Calculated properties

- BaAsS2 in No. 14: r²SCAN+rVV10 bulk modulus B 34 GPa
- BaScGa in No. 129: r²SCAN reflectance at 450 nm 46 %, reflectance at 550 nm 48 %, reflectance at 633 nm 51 %, reflectance at 650 nm 52 %
- Ba4GaSb in No. 62, 121Sb Mössbauer spectroscopy: r²SCAN Sb isomer shift relative to InSb 1.13 mm/s, quadrupolar coupling constant at the Sb nucleus -2.76 mm/s, principal EFG component V_zz at the Sb site 6.30 ×10²¹ V/m², EFG asymmetry parameter η at the Sb site 0.37
- Fr5HI4 in No. 79: r²SCAN+rVV10 H 1s PDOS per atom integrated over occupied states 1.6, centroid of the occupied H 1s PDOS (E_VBM = 0) -0.09 eV, I 5p PDOS per atom integrated over occupied states 5.7, centroid of the occupied I 5p PDOS (E_VBM = 0) -1.62 eV
- Rb2CdI2Cl2 in I4/mmm: r²SCAN+rVV10 shifted to the HSE06 gap photon energy at which the direct absorption coefficient reaches 1 μm⁻¹ 3.60 eV, calculated absorption onset energy minus bandgap 0.21 eV, photon energy at which the direct absorption coefficient reaches 10 μm⁻¹ 4.52 eV, α_direct at λ = 589 nm 0.00 per μm, limiting efficiency of a 0.5-micrometre-thick solar cell based on the direct absorption spectrum 1.1 %
- K10SrSi12 in No. 217: r²SCAN avg. Bader charge (K) 0.74 e, avg. Bader charge (Sr) 1.19 e, avg. Bader charge (Si) -0.72 e
- AgPO3 in Pnma: r²SCAN shifted to the HSE06 gap index of refraction for a-polarized light (589 nm) 1.71, refractive index at 589 nm for light polarized along b 1.78, n (E ∥ c, λ = 589 nm) 1.73
- ordered CaIrIn0.5Al1.5 in No. 8: r²SCAN mean Ca Bader volume 14.2 Å^3, mean Ir Bader volume 37.1 Å^3, mean In Bader volume 24.9 Å^3, mean Al Bader volume 12.3 Å^3
- SrPaNbO6 in No. 163: r²SCAN electron density-of-states effective mass 24 m0, N_c at 300 K 3e+21 cm⁻³, energy offset of the second conduction band from the first 0.00 eV, effective mass (holes) 3.0 m0, hole density-of-states effective mass 6.2 m0, effective density of states at the valence band edge at 300 K 3.9e+20 cm⁻³
- Tl2URu3O12 in No. 1: r²SCAN avg. Bader charge (Tl) 0.96 e, avg. Bader charge (U) 3.02 e, avg. Bader charge (Ru) 2.20 e, avg. Bader charge (O) -0.96 e
- Rb3Np(PO4)2 in No. 12: r²SCAN electron density-of-states effective mass 6.4 m0, N_c at 300 K 4e+20 cm⁻³, energy separation to the next conduction band of the same spin 0.19 eV, absolute energy difference between the majority- and minority-spin conduction band edges 0.36 eV, effective mass (holes) 11 m0, hole density-of-states effective mass 11 m0
- Au2RuF8 in No. 2, 99Ru Mössbauer spectroscopy: r²SCAN+rVV10 δ(Ru) relative to metallic Ru -0.10 mm/s, quadrupolar coupling constant at the Ru nucleus 0.83 mm/s, principal EFG component V_zz at the Ru site 10.8 ×10²¹ V/m², EFG asymmetry parameter η at the Ru site 0.85